Simulation summary

Formula & Symmetry & Method & Crystallographic density D$_x$ [g/cc] & Average nearest-neighbor distance [Å] & Cell parameter a [Å] & b-axis lattice constant [Å] & Lattice constant c [Å] & Se–neighbour distance averaged over the 2 closest atoms [Å] & measured \\
\hline
SSeSi & Ima2 & PBE+D3(BJ) & 3.011 & 2.195 & 5.669 & 5.591 & 9.681 & 2.286 & SSeSi (phase not stated): density = 2.63 g/cm³ (orthorhombic, shock-synthesised) \\